DFT results

Formula	Symmetry	Case	Method	Remark	Result	experiment
CaPd2In7 (100) surface	I4/mmm	film thickness 6.9 Å	r²SCAN+SOC	doubtful: it includes the strain energy of another functional's geometry	specific surface energy 0.78 J m-2	-
In2TiO3 (100) surface	Pnma	film thickness 12.0 Å	HSE06 hybrid DFT	-	theoretical electronic band gap 1.71 eV	-
Hf3ZrS5Te3	P3m1	neutral Te on the S site (site 1 of 5), supercell size: 48 atoms	r²SCAN-L	-	D(E) averaged from about 0.4 eV below to about 0.4 eV above EF 0.207 states/eV per atom	-
TiTa2NbC4 (110) surface	P4/mmm	film thickness 6.6 Å	DFT (PBEsol)	-	theoretical electronic band gap 0.00 eV	-
orthorhombic CaTiO3	Pnma	-	RS-DDH	-	theoretical largest energy gap near the Fermi level 4.084 eV; theoretical HOMO-LUMO energy gap ΔEHL 4.084 eV	band gap = 3.6 eV (orthorhombic)
PbTe2 (100) surface	Pnnm	film thickness 9.2 Å	DFT (PBEsol)	-	mean distance to the closest neighbouring atom 2.888 angstrom; extent of the slab's atomic coordinates along the surface normal 7.804 angstrom; smallest interatomic separation 2.684 angstrom	-
Y6In2CO	Fm-3m	neutral In interstitial, supercell size: 30 atoms	DFT (PBEsol)	-	D(E) averaged from about 0.4 eV below to about 0.4 eV above EF 0.472 states/eV per atom	-
Ru2RhCo3Al6	P1	Ga-for-Co substitution (site 1 of 3), substituted fraction x = 1/9	DFT (PBEsol)	-	D(E) averaged from about 0.4 eV below to about 0.4 eV above EF 0.330 states/eV per atom; net μ_spin per cell 0.006 μB; largest single-site spin moment (m_max) 0.093 μB; spin polarization ratio near the Fermi energy -0.03 %	-
LaRhSi2 (001) surface	Cmcm	film thickness 8.4 Å	r2SCAN meta-GGA	-	WF 3.85 eV	-
Cd2HfSnO6	R3	neutral Li interstitial, 30-atom cell, from the pure elements	r²SCAN+D3(BJ)	-	E_f 0.66 eV	-
wurtzite InN	-	-	r²SCAN+rVV10	-	theoretical HOMO-LUMO energy gap ΔEHL 0.045 eV	-
Ca2LaAl9	R-3m	Sr substituting for La, 1 in 4	HSE06 hybrid DFT	-	D(E) averaged from about 0.4 eV below to about 0.4 eV above EF 0.367 states/eV per atom	-
RuCo2Ni2Al5 (010) surface	Amm2	film thickness 6.0 Å	DFT (PBEsol)	-	mean distance to the closest neighbouring atom 2.445 angstrom; extent of the slab's atomic coordinates along the surface normal 4.247 angstrom; smallest interatomic separation 2.382 angstrom	-
MoSi2-type Au2Al	-	As-for-Al substitution, substituted fraction x = 1/9	vdW-DF3-opt1	-	D(E) averaged from about 0.4 eV below to about 0.4 eV above EF 0.261 states/eV per atom	-
Mg3ZnIn	C2/m	(100) surface, 10.0 Å film	SCAN+rVV10	doubtful: it includes the strain energy of another functional's geometry	specific surface energy 0.76 J m-2	-
InGaP2	Cm	-	r2SCAN meta-GGA	-	theoretical largest energy gap near the Fermi level 1.463 eV; theoretical HOMO-LUMO energy gap ΔEHL 1.463 eV	InGaP2 (phase not stated): band gap = 1.8 eV